Computed values

At the DFT-LDA level, Y/P co-doped tetragonal HfO2 (P42/nmc) with 9.38% Y and 9.38% P on the cation sites (σ = 0, single SQS configuration, Hf26Y3P3O64) (remark: the same calculation in r2SCAN+rVV10 missed its lab check; the tetragonal cell is distorted, and is tetragonal only on average) shows an energy relative to the monoclinic phase of -72.6 meV per formula unit.
According to r2SCAN+rVV10, Ba/Mo-codoped ZrO2 in the antipolar Pbca phase, 6.25 cation% Ba and 6.25 cation% Mo (σ = 0, single SQS configuration, Zr28Ba2Mo2O64) (remark: not checked against measurements; the monoclinic phase is strongly distorted) has an energy relative to the monoclinic phase of 7.1 meV per formula unit.
At the r2SCAN+rVV10 level, Al/V co-doped tetragonal ZrO2 (P42/nmc) with 6.25% Al and 6.25% V on the cation sites (σ = 0, single SQS configuration, Zr28Al2V2O64) (remark: this method missed its lab check; the tetragonal cell is distorted, and is tetragonal only on average) shows an energy relative to the monoclinic phase of -13.8 meV per formula unit.